First-principles data

Calculations on amorphous Ga30As15Se55 with r2SCAN with HSE06's shift (remark: a learned potential made the glass; this method failed a lab check: Tauc gap, between like materials) yield a computed Tauc gap of 1.61 eV.
With r2SCAN with HSE06's shift, we obtain for non-crystalline Ti-Pb-Ba-O (cation ratio Ti:Pb:Ba = 50:40:10) (remark: a learned potential made the glass) a computed Tauc gap of 3.55 eV and a refractive index at 633 nm of 2.324.
With r2SCAN with HSE06's shift, we obtain for non-crystalline Si30.4B9.3Ca2.5O19.1N38.7 (remark: a learned potential made the glass) a computed Tauc gap of 4.82 eV and a refractive index at 633 nm of 1.812.
With r2SCAN with HSE06's shift, we obtain for non-crystalline Zn-Si-W-O (cation ratio Zn:Si:W = 55:25:20) (remark: a learned potential made the glass) a computed Tauc gap of 4.19 eV and a refractive index at 633 nm of 1.811.
With r2SCAN with HSE06's shift, we obtain for non-crystalline Zr-Nb-Bi-O (cation ratio Zr:Nb:Bi = 50:33:17) (remark: a learned potential made the glass) a computed Tauc gap of 4.04 eV and a refractive index at 633 nm of 2.250.
Calculations on non-crystalline Si-K-Al-O (cation ratio Si:K:Al = 63:30:7) with r2SCAN with HSE06's shift (remark: a learned potential made the glass) yield a computed Tauc gap of 6.22 eV and a refractive index at 633 nm of 1.502.
With r2SCAN with HSE06's shift, we obtain for non-crystalline Si-Y-Ca-O (cation ratio Si:Y:Ca = 52:38:10) (remark: a learned potential made the glass) a computed Tauc gap of 6.32 eV and a refractive index at 633 nm of 1.730.
Calculations on non-crystalline Zn-Ge-W-Mg-O (cation ratio Zn:Ge:W:Mg = 50:25:20:5) with r2SCAN with HSE06's shift (remark: a learned potential made the glass) yield a computed Tauc gap of 4.17 eV and a refractive index at 633 nm of 1.853.
Calculations on non-crystalline Ta-Ti-Bi-O (cation ratio Ta:Ti:Bi = 50:35:15) with r2SCAN with HSE06's shift (remark: a learned potential made the glass) yield a computed Tauc gap of 4.15 eV and a refractive index at 633 nm of 2.271.
With r2SCAN with HSE06's shift, we obtain for non-crystalline Si-B-O (cation ratio Si:B = 53:47) (remark: a learned potential made the glass) a computed Tauc gap of 8.39 eV and a refractive index at 633 nm of 1.455.
Calculations on amorphous B39Mg30Si26P5 oxide with r2SCAN with HSE06's shift (remark: a learned potential made the glass) yield a computed Tauc gap of 6.85 eV and a refractive index at 633 nm of 1.546.
Calculations on non-crystalline Se-Ge (23 at.% Ge, balance Se) with r2SCAN with HSE06's shift (remark: a learned potential made the glass; this method failed a lab check: Tauc gap, between like materials) yield a computed Tauc gap of 1.75 eV.
Calculations on non-crystalline Hf29.3Lu6.4Al4.4O29.9N29.9 with r2SCAN with HSE06's shift (remark: a learned potential made the glass) yield a computed Tauc gap of 3.44 eV and a refractive index at 633 nm of 2.401.
Calculations on non-crystalline Ge5Sb2Te3 with r2SCAN with HSE06's shift (remark: a learned potential made the glass; this method failed a lab check: Tauc gap, between like materials) yield a computed Tauc gap of 0.327 eV.
With r2SCAN with HSE06's shift, we obtain for non-crystalline Se-Te-Ge (36 at.% Te and 25 at.% Ge, balance Se) (remark: a learned potential made the glass; this method failed a lab check: Tauc gap, between like materials) a computed Tauc gap of 1.06 eV.
With r2SCAN with HSE06's shift, we obtain for non-crystalline Ge3Te2Se5 (remark: a learned potential made the glass; this method failed a lab check: Tauc gap, between like materials) a computed Tauc gap of 1.16 eV.
Calculations on non-crystalline Zr35.2La3.9O30.5N30.5 with r2SCAN with HSE06's shift (remark: a learned potential made the glass) yield a computed Tauc gap of 2.98 eV and a refractive index at 633 nm of 2.588.
With r2SCAN with HSE06's shift, we obtain for non-crystalline Si-La-Zr-O (cation ratio Si:La:Zr = 50:39:11) (remark: a learned potential made the glass) a computed Tauc gap of 5.99 eV and a refractive index at 633 nm of 1.806.
With r2SCAN with HSE06's shift, we obtain for non-crystalline Se-Ge-Te (15 at.% Ge and 5 at.% Te, balance Se) (remark: a learned potential made the glass; this method failed a lab check: Tauc gap, between like materials) a computed Tauc gap of 1.47 eV.
With r2SCAN with HSE06's shift, we obtain for non-crystalline Si23Al13.7Y2.3O42.7N18.3 (remark: a learned potential made the glass) a computed Tauc gap of 5.09 eV and a refractive index at 633 nm of 1.743.
Calculations on non-crystalline B-Ge-Si-Zn-O (cation ratio B:Ge:Si:Zn = 58:18:18:6) with r2SCAN with HSE06's shift (remark: a learned potential made the glass) yield a computed Tauc gap of 6.12 eV and a refractive index at 633 nm of 1.509.
Calculations on non-crystalline Ga-Si-W-O (cation ratio Ga:Si:W = 50:30:20) with r2SCAN with HSE06's shift (remark: a learned potential made the glass) yield a computed Tauc gap of 4.53 eV and a refractive index at 633 nm of 1.710.
Calculations on non-crystalline Al-Si-O (cation ratio Al:Si = 70:30) with r2SCAN with HSE06's shift (remark: a learned potential made the glass) yield a computed Tauc gap of 5.92 eV and a refractive index at 633 nm of 1.633.
With r2SCAN with HSE06's shift, we obtain for non-crystalline (Hf0.95Si0.05)O2 (remark: a learned potential made the glass) a computed Tauc gap of 5.53 eV and a refractive index at 633 nm of 2.050.